Relaxed structures from a DFT study of interstitial O near the interface of amorphous Al2O3 on monolayer MoS2

They can include metastable forms and reference structures, such as a clean host or a free molecule. Learned potentials proposed many of the starting structures, and made any amorphous part.

A periodic cell (Al120H16Mo32O189S64), relaxed in HSE06+D3(BJ):
421
Lattice="12.6898 10.9897 0 -12.6898 10.9897 0 0 0 19.6064" pbc="T T T"
S -3.924 15.144 1.249
S -5.032 16.97 1.345
S -3.215 3.412 1.533
S 3.003 3.434 1.536
S 4.555 6.15 1.493
S -4.775 6.213 1.526
S -1.656 6.213 1.534
S 9.511 8.819 1.527
S 3.111 8.905 1.546
S -6.359 8.989 1.543
S -3.206 9.035 1.544
S -8.009 11.635 1.537
S 4.753 11.622 1.526
S 7.92 11.612 1.52
S -1.604 11.792 1.546
S -6.66 14.379 1.514
S 0.1 14.434 1.522
S 3.238 14.419 1.529
S 6.353 14.405 1.522
S 1.682 17.177 1.538
S 4.794 17.189 1.528
S -0.117 3.429 1.56
S 1.458 6.203 1.55
S 6.339 8.799 1.562
S -9.523 8.913 1.552
S -0.051 8.946 1.556
S -11.152 11.638 1.582
S 1.605 11.646 1.579
S 11.043 11.621 1.558
S -4.792 11.845 1.567
S -1.474 17.084 1.556
S 0.003 19.864 1.555
Mo 7.966 7.809 3.036
Mo -1.665 2.479 3.09
Mo 1.47 2.508 3.083
Mo -3.216 5.268 3.066
Mo -0.102 5.278 3.088
Mo 3.019 5.268 3.081
Mo 4.67 7.927 3.07
Mo -7.918 8.027 3.086
Mo 1.51 8.02 3.099
Mo -4.777 8.072 3.061
Mo -1.647 8.057 3.076
Mo -9.558 10.727 3.099
Mo 3.179 10.721 3.087
Mo 6.343 10.704 3.054
Mo 9.47 10.665 3.073
Mo -6.371 10.827 3.084
Mo -0.029 10.774 3.087
Mo -3.2 10.896 3.081
Mo -8.133 13.464 3.075
Mo 1.675 13.499 3.08
Mo 4.789 13.471 3.062
Mo 7.911 13.462 3.061
Mo -1.42 13.625 3.103
Mo -4.985 13.739 3.074
Mo -2.657 15.61 3.081
Mo -6.644 16.166 3.056
Mo 0.165 16.235 3.09
Mo 3.245 16.256 3.079
Mo 6.352 16.254 3.065
Mo -1.592 18.959 3.069
Mo 1.609 18.974 3.099
Mo -0.05 21.699 3.085
S 6.399 8.79 4.484
S -3.234 3.417 4.61
S -0.1 3.423 4.619
S 3.01 3.433 4.617
S -4.775 6.216 4.588
S -1.673 6.211 4.61
S 1.461 6.192 4.64
S 4.579 6.155 4.648
S 9.485 8.792 4.589
S -9.516 8.907 4.641
S 3.136 8.899 4.629
S -6.343 8.982 4.614
S -3.216 9.024 4.595
S -0.071 8.953 4.63
S 4.782 11.626 4.607
S 7.904 11.609 4.606
S 11.033 11.611 4.615
S -11.182 11.655 4.598
S -8 11.65 4.634
S 1.59 11.661 4.586
S -1.607 11.778 4.64
S -4.79 11.854 4.592
S -6.658 14.397 4.623
S 3.252 14.412 4.609
S 6.353 14.401 4.601
S -1.482 17.087 4.59
S 1.688 17.163 4.65
S 4.805 17.178 4.624
S -0.023 19.868 4.62
S 0.131 14.425 4.668
S -5.002 16.97 4.708
S -3.912 15.136 4.911
O 6.467 8.752 5.96
H -10.853 10.669 6.59
H 1.832 10.762 6.613
H -4.385 6.755 6.786
H -3.96 12.337 6.932
H 7.944 7.593 7.021
H 8.959 13.208 7.137
O -1.457 3.567 7.336
H 3.049 13.323 7.344
O -1.475 14.515 7.266
O 2.107 2.617 7.385
H -9.61 13.317 7.354
O 2.087 13.641 7.381
O -10.558 10.87 7.482
O 2.094 10.944 7.52
O -1.163 6.62 7.732
O -4.269 6.876 7.74
O 10.429 9.134 7.662
O -2.261 9.18 7.706
O -3.484 12.537 7.74
O -1.202 17.534 7.749
O -4.388 18.051 7.75
O -0.481 0.654 7.845
O -0.523 11.671 7.815
O -8.106 13.047 7.792
O 4.565 13.073 7.787
O 0.609 8.918 7.905
O 9.334 12.706 7.863
O 0.593 19.867 7.899
Al -1.731 13.004 8.014
O -6.22 15.601 8.004
O 6.518 15.588 8.013
O 3.687 4.793 8.128
Al -0.826 4.926 8.146
O 0.931 5.355 8.097
O 3.743 15.833 8.065
O 0.919 16.333 8.052
Al 1.2 1.3 8.242
Al -1.537 2.085 8.2
Al -2.583 7.587 8.232
Al -0.832 15.824 8.165
Al -2.611 18.541 8.208
Al -0.837 20.871 8.239
Al 0.634 7.164 8.338
O 2.57 7.594 8.35
Al -0.817 9.913 8.256
Al 1.131 12.36 8.273
Al 0.582 18.115 8.325
O 2.587 18.565 8.318
O -8.248 9.921 8.426
O 4.36 9.934 8.449
Al -7.587 14.62 8.418
Al 5.124 14.635 8.402
Al 2.105 15.108 8.421
Al 2.038 4.046 8.498
Al -10.347 9.353 8.488
Al 2.36 9.406 8.496
Al -5.691 6.105 8.635
Al 6.948 6.13 8.601
O -7.195 7.168 8.602
O 5.429 7.158 8.607
Al -7.65 11.621 8.709
Al 5.013 11.636 8.682
Al 3.788 6.42 8.786
Al 3.838 17.442 8.772
O 6.682 12.107 9.111
O 0.337 2.77 9.195
O -5.986 12.094 9.151
O 0.338 13.789 9.235
Al -7.307 8.761 9.384
Al 5.335 8.756 9.366
Al -4.233 12.443 9.403
Al 8.405 12.426 9.382
O -10.5 12.088 9.687
O 2.132 12.141 9.716
O -2.172 12.958 9.753
O -1.273 4.858 9.871
O -2.726 7.264 9.932
O -1.27 15.731 9.887
O -2.733 18.171 9.899
O -1.96 1.956 9.952
O 0.085 7.338 10.03
O -0.787 9.986 10.047
O 0.068 18.282 10.029
O -0.821 20.91 10.02
O 9.207 11.051 10.139
O 2.546 14.839 10.105
O 2.466 3.741 10.177
O 6.695 9.394 10.229
O -10.685 9.645 10.249
O -3.517 11.013 10.178
O -7.581 14.399 10.204
O 5.136 14.442 10.196
O -5.228 6.223 10.338
O -5.957 9.361 10.279
O 1.996 9.7 10.261
O -5.261 17.194 10.307
O 3.532 6.161 10.54
O -7.981 11.545 10.514
O 4.693 11.606 10.478
O 3.581 17.199 10.529
Al 1.534 13.533 10.633
O -4.816 13.586 10.646
O 7.882 13.591 10.625
Al 1.434 2.374 10.667
Al -1.079 3.312 10.706
Al -1.038 14.078 10.665
Al -1.323 17.314 10.737
Al -1.312 6.431 10.777
Al -1.77 11.282 10.784
Al 11.071 11.303 10.813
Al 6.063 12.951 10.843
O -8.206 8.609 10.892
O 4.474 8.59 10.897
Al 0.428 8.867 10.925
Al 2.978 11.185 10.939
Al -6.615 12.933 10.86
Al 0.405 19.829 10.915
Al -9.714 11.134 10.957
Al 3.834 4.449 11.116
Al -4.629 10.109 11.136
Al 8.066 10.123 11.052
Al 3.881 15.502 11.116
Al -3.899 7.175 11.349
Al -3.91 18.122 11.302
O 0 0.955 11.394
O -0.368 12.243 11.367
Al 3.264 7.56 11.641
Al 3.253 18.591 11.635
Al -7.222 9.984 11.747
Al 5.476 9.978 11.733
O 0.331 3.268 11.842
Al -5.991 5.641 11.803
O 9 8.839 11.792
O 0.414 14.341 11.816
Al -6.016 16.614 11.778
O -3.676 8.853 11.885
O -2.295 3.565 12.04
O -5.795 11.192 12.011
O 6.904 11.191 11.973
O -2.263 14.455 12.036
O -2.6 6.253 12.119
O 1.611 7.953 12.142
O 2.414 12.708 12.117
Al -3.998 14.134 12.07
Al 8.684 14.137 12.062
O -2.629 17.173 12.082
O 1.588 18.935 12.14
O -10.244 12.665 12.161
O 5.156 4.983 12.291
O -0.276 5.719 12.253
O -0.785 8.445 12.322
O 5.177 15.999 12.307
O -0.298 16.725 12.266
O -0.801 19.453 12.337
O -8.945 10.364 12.436
O 3.765 10.417 12.401
O -2.253 10.842 12.502
O 10.47 10.856 12.484
O 2.712 4.393 12.646
O -6.974 13.294 12.619
O 5.733 13.301 12.603
O 2.732 15.414 12.632
O 7.585 6.808 12.724
O -5.141 15.324 12.67
O 7.557 15.328 12.683
O -5.097 6.817 12.763
Al 0.59 1.562 12.927
Al 0.529 12.644 12.855
Al 10.361 9.136 12.98
Al 0.842 4.453 13.1
Al -1.902 4.966 13.104
Al 0.31 7.184 13.127
Al -2.272 9.146 13.076
Al 0.849 15.484 13.1
Al -1.896 15.897 13.064
Al 0.276 18.192 13.135
O 6.05 9.047 13.161
O -6.64 9.052 13.184
O -4.045 12.819 13.207
O 8.67 12.814 13.188
O 3.852 7.149 13.32
O 3.842 18.164 13.317
Al 3.035 2.73 13.62
Al -5.772 12.266 13.615
Al 6.933 12.263 13.592
Al 3.018 13.733 13.609
O 1.195 11.071 13.658
Al -2.541 12.077 13.688
Al 10.161 12.059 13.702
Al -6.766 14.825 13.677
Al 5.931 14.824 13.68
Al 2.938 10.86 13.824
O -11.447 11.048 13.8
Al -9.712 10.863 13.876
Al 3.228 5.61 14.01
Al 3.229 16.622 14.004
O -0.856 1.578 14.084
O 1.308 2.881 14.14
Al -4.737 5.741 14.117
O 1.402 5.903 14.132
Al 4.747 8.437 14.137
O -0.864 12.573 14.08
O 1.3 13.89 14.124
Al -4.724 16.716 14.072
O 1.398 16.912 14.138
Al -7.946 8.444 14.156
O -0.669 4.374 14.309
O -3.209 4.822 14.315
O -0.666 15.362 14.304
O -3.207 15.769 14.284
O 9.299 8.693 14.427
O 4.176 3.901 14.479
O -3.398 8.656 14.486
O 4.179 14.882 14.468
O -0.756 7.17 14.647
O 3.526 12.305 14.633
Al -5.376 9.172 14.746
Al 7.329 9.171 14.722
O -9.123 12.315 14.67
O -0.778 18.169 14.672
O -1.163 9.774 14.841
O -5.916 10.932 14.794
O 6.787 10.929 14.765
O -5.986 13.63 14.816
O 6.72 13.624 14.803
O -6.282 16.259 14.786
O 6.398 16.252 14.807
O -9.184 9.543 14.939
O 3.483 9.536 14.878
Al 0.079 10.984 15.014
O -1.146 20.785 14.953
Al -12.584 10.968 15.119
O -3.081 11.446 15.192
O 9.601 11.451 15.2
Al -0.269 2.855 15.384
Al -0.265 13.844 15.376
O -6.829 8.262 15.483
O 5.861 8.278 15.465
Al -0.113 5.673 15.658
O -4.384 6.574 15.73
Al -0.116 16.655 15.66
O -4.357 17.569 15.668
Al -2.697 18.135 15.718
O 3.472 5.869 15.81
Al -2.734 7.161 15.757
O 3.479 16.862 15.802
Al -0.316 8.407 15.948
Al -2.943 4.376 16.037
Al -2.838 9.826 16.008
Al 9.867 9.823 16.003
Al -2.94 15.355 16.012
Al -0.322 19.396 15.999
O 0.989 9.648 16.067
O -2.057 2.843 16.229
Al 4.271 4.347 16.236
O 0.349 12.288 16.214
O -2.052 13.826 16.223
Al 4.269 15.331 16.225
O 0.997 20.626 16.18
O 0.345 1.322 16.264
O -1.845 5.707 16.395
O 8.075 9.644 16.392
O -4.62 9.654 16.417
Al -8.777 12.447 16.416
Al 3.904 12.434 16.375
O -1.844 16.674 16.386
O 0.508 4.144 16.471
Al 2.702 9.544 16.452
Al -9.973 9.552 16.51
O 0.51 15.122 16.467
Al -5.756 5.525 16.591
O 0.8 7.035 16.6
Al -5.791 11.043 16.626
Al 6.903 11.032 16.602
Al -5.826 13.775 16.573
Al 6.857 13.761 16.564
Al -5.743 16.531 16.555
O 0.795 18.007 16.614
O -1.946 8.388 16.741
Al -3.007 12.405 16.657
Al 9.674 12.408 16.665
O 3.201 3.038 16.828
O -4.515 4.146 16.779
O 5.559 12.317 16.84
O 3.199 14.014 16.793
O -4.509 15.15 16.768
O -1.975 19.352 16.757
O -7.122 12.332 16.884
O -6.934 15.11 17.041
O 5.747 15.092 17.043
Al 2.467 6.636 17.092
O 7.983 12.448 17.121
O -4.695 12.459 17.123
Al 2.469 17.614 17.094
Al -7.282 8.096 17.17
Al 5.414 8.109 17.151
O -9.857 11.217 17.224
O 2.831 11.197 17.176
O -9.217 8.152 17.303
O 3.471 8.166 17.27
O -2.306 11.004 17.461
O 10.37 11.009 17.476
Al 1.808 3.851 17.597
O 6.179 6.688 17.632
Al 1.816 14.819 17.581
O -6.528 6.674 17.664
O -6.918 9.811 17.671
O 5.787 9.814 17.666
Al -11.511 11.806 17.705
Al 1.179 11.781 17.655
H -1.503 10.864 17.998
H 11.171 10.884 18.017
O 2.436 5.319 18.201
O 2.453 16.283 18.185
H -7.452 10.268 18.323
H 5.232 10.283 18.291
O 1.358 13.357 18.53
O 1.335 2.406 18.568
O 0.124 10.775 18.55
O 0.106 21.818 18.612
H 0.288 21.108 19.225
H 0.753 2.533 19.329
H 0.299 10.152 19.253
H 0.831 13.477 19.332

A periodic cell (Al120H16Mo32O189S64, charge -2), relaxed in HSE06+D3(BJ):
421
Lattice="12.6898 10.9897 0 -12.6898 10.9897 0 0 0 19.6064" pbc="T T T"
S -3.409 3.682 1.549
S -1.822 6.45 1.545
S -3.422 9.203 1.545
S -0.233 3.696 1.563
S 2.964 3.716 1.574
S -5.006 6.44 1.556
S 1.36 6.446 1.569
S 4.534 6.444 1.575
S -9.746 9.184 1.587
S -6.594 9.191 1.563
S -0.25 9.201 1.598
S 6.125 9.203 1.587
S 9.29 9.199 1.563
S -11.312 11.922 1.607
S -8.164 11.927 1.567
S -4.995 11.942 1.572
S -1.813 11.947 1.588
S 1.37 11.934 1.638
S 4.533 11.937 1.605
S 7.692 11.933 1.593
S 10.874 11.932 1.573
S -6.57 14.689 1.562
S -3.4 14.684 1.56
S -0.225 14.694 1.588
S 2.962 14.696 1.602
S 6.111 14.683 1.569
S -4.991 17.441 1.578
S -1.81 17.439 1.566
S 1.364 17.446 1.583
S 4.517 17.432 1.572
S -0.225 20.17 1.594
S 2.951 9.197 1.666
Mo -1.822 2.78 3.094
Mo 1.373 2.788 3.095
Mo -3.401 5.518 3.074
Mo -0.234 5.538 3.086
Mo 2.948 5.542 3.109
Mo 6.107 5.521 3.11
Mo 1.303 8.249 3.129
Mo 4.588 8.248 3.14
Mo -8.158 8.268 3.116
Mo -4.999 8.288 3.08
Mo -1.857 8.279 3.087
Mo 7.716 8.299 3.105
Mo -9.732 11.014 3.12
Mo -6.582 11.017 3.105
Mo -3.41 11.02 3.102
Mo -0.242 11.032 3.134
Mo 6.113 11.018 3.142
Mo 9.296 11.017 3.112
Mo 12.455 11.022 3.113
Mo -8.152 13.764 3.097
Mo -4.987 13.783 3.098
Mo -1.826 13.781 3.113
Mo 1.367 13.785 3.13
Mo 4.55 13.774 3.13
Mo 7.702 13.786 3.103
Mo -3.394 16.511 3.095
Mo -0.221 16.537 3.109
Mo 2.942 16.534 3.121
Mo 6.102 16.512 3.103
Mo -1.827 19.269 3.106
Mo 1.358 19.263 3.127
Mo 2.954 11.067 3.167
S -3.398 3.705 4.627
S -0.221 3.702 4.603
S 2.958 3.706 4.619
S -4.983 6.449 4.6
S -1.834 6.441 4.605
S 2.931 9.15 4.574
S -6.568 9.187 4.64
S -3.43 9.186 4.627
S -0.289 9.186 4.639
S 9.293 9.193 4.648
S -11.336 11.948 4.624
S -8.155 11.939 4.643
S -4.991 11.948 4.633
S -1.835 11.952 4.648
S 7.718 11.955 4.648
S 10.878 11.952 4.64
S -6.573 14.675 4.637
S -3.409 14.693 4.641
S -0.226 14.706 4.631
S -4.978 17.438 4.617
S -1.822 17.436 4.63
S -0.243 20.183 4.646
S 1.336 6.419 4.65
S 4.534 6.42 4.665
S -9.739 9.184 4.658
S 6.15 9.184 4.674
S 1.333 11.963 4.671
S 4.548 11.956 4.687
S 2.959 14.707 4.653
S 6.131 14.697 4.652
S 1.353 17.439 4.665
S 4.533 17.432 4.655
O 2.93 9.079 6.073
H -10.805 10.816 6.611
H 2.442 11.156 6.704
H -4.469 6.863 6.755
H -4.38 17.848 6.762
H 8.745 12.438 6.942
H -3.926 12.552 6.93
O -1.475 3.532 7.253
H -9.618 13.361 7.35
O -1.376 14.567 7.342
O 2.111 2.688 7.389
H 3.153 13.35 7.449
O -10.571 10.986 7.529
O 2.177 13.611 7.522
O 2.152 10.977 7.6
O -1.255 6.544 7.711
O -4.32 6.961 7.709
O 0.42 8.837 7.696
O -2.334 9.202 7.71
O 10.466 9.183 7.721
O 9.263 12.549 7.74
O -4.234 17.909 7.72
O -0.49 0.704 7.829
O -3.444 12.63 7.756
O -8.099 13.127 7.807
O 4.689 13.161 7.792
O -1.112 17.592 7.774
O -0.485 11.711 7.854
O 0.627 19.934 7.935
Al -1.696 2.026 7.991
O 3.77 4.901 8.026
O 0.868 5.327 7.997
Al 2.128 9.223 7.992
Al -1.685 13.051 8.033
O -6.148 15.641 8.016
O 6.518 15.696 7.997
Al -0.869 4.841 8.145
O 5.026 10.1 8.081
Al 0.511 7.095 8.226
O 2.48 7.481 8.162
Al -2.625 7.588 8.192
Al -0.884 9.95 8.2
Al -0.762 15.894 8.213
O 3.728 15.857 8.159
O 0.988 16.372 8.173
Al -2.539 18.572 8.219
Al 1.154 1.415 8.281
Al -0.798 20.931 8.27
Al 2.13 4.188 8.37
O -8.26 10.002 8.444
Al 1.189 12.348 8.406
Al -7.544 14.698 8.389
Al 5.162 14.727 8.43
Al 0.652 18.175 8.367
O 2.601 18.642 8.371
O 5.526 7.243 8.527
Al -10.329 9.449 8.5
Al -5.707 6.199 8.63
Al 7.024 6.165 8.603
O -7.221 7.243 8.619
Al 5.315 11.737 8.585
Al 2.098 15.072 8.574
Al 3.857 6.54 8.673
Al -7.634 11.7 8.702
Al 3.827 17.483 8.802
O -5.972 12.187 9.143
O 0.348 2.833 9.247
Al 5.546 8.899 9.192
O 6.86 12.312 9.18
O 0.487 13.827 9.338
Al -7.32 8.832 9.396
Al -4.225 12.522 9.394
Al 8.609 12.592 9.445
O -2.145 2.043 9.744
O -10.522 12.217 9.724
O -2.08 13.022 9.779
O -1.288 4.786 9.872
O -2.744 7.274 9.895
O 0.015 7.33 9.932
O 1.968 9.494 9.853
O 2.114 12.02 9.914
O -1.203 15.793 9.93
O -2.685 18.253 9.92
O -0.77 10.06 9.995
O 2.557 3.963 10.067
O 0.093 18.369 10.06
O -0.758 21.039 10.064
O -3.493 11.105 10.164
O 9.235 11.093 10.183
O -7.542 14.525 10.19
O 5.232 14.546 10.225
O 2.646 14.776 10.229
O -5.247 6.329 10.333
O 6.801 9.396 10.291
O -5.965 9.464 10.271
O -10.674 9.767 10.265
O 4.794 11.531 10.346
O -5.22 17.309 10.309
O 3.656 6.34 10.452
Al 3.141 10.722 10.522
O -7.969 11.66 10.501
Al 1.577 2.64 10.619
O 4.379 8.894 10.577
O -4.781 13.686 10.623
O 3.583 17.25 10.564
Al -1.006 3.152 10.668
Al -1.344 6.377 10.702
O 8.003 13.755 10.669
Al -0.944 14.139 10.71
Al 0.402 8.864 10.777
Al 10.958 11.347 10.805
Al -1.72 11.378 10.781
Al -6.59 13.044 10.842
Al 6.216 13.089 10.839
Al 1.649 13.468 10.803
Al -1.286 17.382 10.765
O -8.203 8.693 10.914
Al -9.697 11.255 10.948
Al 0.438 19.91 10.938
Al 3.907 4.628 11.068
Al -4.611 10.197 11.115
Al 8.116 10.191 11.125
Al 3.929 15.56 11.172
Al -3.884 7.249 11.326
Al -3.859 18.236 11.323
O -0.359 1.343 11.392
O -0.321 12.329 11.424
Al 3.28 7.773 11.476
Al 5.516 10.169 11.584
Al -7.208 10.091 11.74
Al 3.277 18.651 11.656
O 0.453 3.447 11.803
Al -5.976 5.741 11.806
O -3.641 8.935 11.841
Al -5.978 16.748 11.781
O 9.082 8.928 11.855
O 6.955 11.355 11.924
O 0.462 14.423 11.897
O 1.603 8.071 11.988
O -5.776 11.294 11.993
O -2.196 3.555 12.074
O -2.626 6.244 12.058
O -10.249 12.807 12.116
Al -3.969 14.243 12.051
Al 8.755 14.283 12.121
O -2.227 14.539 12.058
O -2.607 17.249 12.096
O -0.28 5.835 12.22
O 3.662 10.428 12.242
O 1.62 19.023 12.154
O 5.182 5.141 12.289
O -0.778 8.559 12.275
O 5.201 16.102 12.341
O -0.272 16.828 12.3
O -8.928 10.5 12.427
O 2.435 12.861 12.373
O -0.754 19.573 12.372
O -2.251 10.959 12.492
O 10.441 10.955 12.524
O 2.769 4.531 12.576
O -6.949 13.412 12.595
O 5.785 13.423 12.593
O -5.116 15.439 12.642
O -5.105 4.462 12.703
O 7.614 6.937 12.733
O 2.734 15.576 12.708
O -5.077 6.931 12.752
Al 0.556 1.775 12.862
Al 0.526 12.782 12.948
O 6.024 9.241 13.028
Al -2.25 9.261 13.049
Al 0.893 4.622 13.065
Al -1.854 5.026 13.069
Al 0.322 7.318 13.058
Al 10.433 9.262 13.081
Al -1.888 15.984 13.095
O 3.871 7.371 13.163
O -6.629 9.165 13.178
O -4.039 12.929 13.185
O 8.679 12.95 13.229
Al 0.858 15.61 13.16
Al 0.299 18.3 13.168
O 3.863 18.281 13.345
Al 3.051 2.869 13.593
Al 2.909 11.191 13.598
Al -5.755 12.381 13.599
Al 6.953 12.401 13.591
O -11.482 11.201 13.682
O 1.149 11.216 13.705
Al -2.534 12.198 13.682
Al 10.18 12.202 13.703
Al 2.987 13.931 13.734
Al -6.746 14.939 13.668
Al 5.939 14.947 13.706
Al -9.742 10.989 13.844
Al 3.305 5.804 13.879
O 1.465 6.093 14.017
Al 4.697 8.71 14.007
O -0.837 1.718 14.093
O 1.333 3.038 14.113
Al -4.705 5.84 14.095
O -0.887 12.732 14.125
Al -4.704 16.834 14.074
Al 3.227 16.77 14.062
Al -7.944 8.586 14.158
O 1.392 17.062 14.195
O -0.619 4.517 14.299
O -3.172 4.908 14.291
O 1.277 14.076 14.262
O -3.212 15.865 14.302
O 4.199 4.016 14.441
O -0.679 15.511 14.359
O -3.393 8.78 14.457
O 9.293 8.807 14.469
O 4.196 15.051 14.533
O -0.751 7.295 14.606
O -9.142 12.435 14.633
Al -5.368 9.293 14.736
Al 7.336 9.302 14.709
O 3.458 9.81 14.739
O 6.801 11.054 14.742
O 3.557 12.476 14.653
O -0.786 18.301 14.692
O -1.175 9.907 14.829
O -5.913 11.051 14.777
O -5.966 13.745 14.799
O 6.72 13.746 14.817
O -6.266 16.374 14.754
O 6.43 16.378 14.806
O -9.196 9.681 14.917
O -1.157 20.91 14.885
Al 0.1 0.127 15.046
Al 0.068 11.114 15.06
O -3.09 11.582 15.189
O 9.622 11.587 15.206
O 5.822 8.453 15.342
Al -0.239 2.993 15.378
Al -0.282 13.99 15.442
O -6.833 8.41 15.485
Al -0.132 5.804 15.648
O 3.517 6.051 15.676
O -4.354 6.686 15.701
Al -2.718 7.293 15.72
Al -0.139 16.797 15.71
O -4.365 17.689 15.671
Al -2.717 18.283 15.747
O 3.477 17.02 15.849
Al -0.311 8.531 15.914
Al -2.935 4.503 16.027
Al -2.83 9.956 15.991
Al 9.851 9.967 16.019
Al -2.96 15.49 16.043
Al -0.321 19.54 15.99
O 0.974 9.774 16.057
O 1.001 20.763 16.078
O 0.373 1.448 16.23
O -2.038 2.978 16.229
Al 4.231 4.508 16.199
Al 2.706 9.749 16.32
O 0.318 12.42 16.265
O -2.069 13.967 16.27
Al 4.255 15.488 16.298
O -1.841 5.837 16.375
O -4.613 9.776 16.397
O 8.061 9.778 16.391
Al -8.785 12.58 16.378
Al 3.901 12.58 16.387
O -1.874 16.824 16.415
O 0.515 4.287 16.464
O 0.805 7.151 16.543
Al -9.984 9.697 16.493
O 0.473 15.278 16.548
Al -5.772 16.648 16.531
Al -5.741 5.657 16.577
Al -5.793 11.166 16.611
Al 6.892 11.172 16.588
Al -5.846 13.898 16.56
Al 6.858 13.895 16.575
O -1.938 8.51 16.715
Al -3.017 12.531 16.665
Al 9.684 12.549 16.668
O 0.779 18.161 16.651
O 3.181 3.165 16.767
O -4.504 4.274 16.772
O -7.131 12.458 16.846
O 5.561 12.461 16.847
O 3.185 14.158 16.838
O -4.539 15.276 16.771
O -1.968 19.514 16.757
Al 2.499 6.802 16.961
Al 5.376 8.258 17.031
O -6.968 15.239 16.992
O 3.464 8.344 17.118
O -4.709 12.581 17.116
O 7.988 12.577 17.111
O 5.759 15.233 17.057
Al 2.454 17.77 17.131
Al -7.285 8.235 17.172
O 2.815 11.349 17.164
O -9.865 11.359 17.197
O -9.226 8.309 17.303
O -2.304 11.122 17.447
O 6.123 6.84 17.535
O 10.376 11.145 17.476
Al 1.828 3.998 17.573
O -6.52 6.811 17.638
O 5.756 9.946 17.59
Al 1.798 14.964 17.639
O -6.909 9.946 17.666
Al 1.173 11.92 17.697
Al -11.506 11.965 17.697
O 2.556 5.466 18.049
H -1.509 10.984 17.997
H 11.182 11.007 18.01
H 5.214 10.383 18.249
O 2.464 16.43 18.209
H -7.391 10.385 18.369
O -12.56 10.907 18.529
O 1.338 2.568 18.555
O 0.117 10.888 18.554
O 1.334 13.5 18.58
H 0.259 10.318 19.309
H 0.251 21.42 19.349
H 0.829 2.691 19.369
H 0.815 13.599 19.389
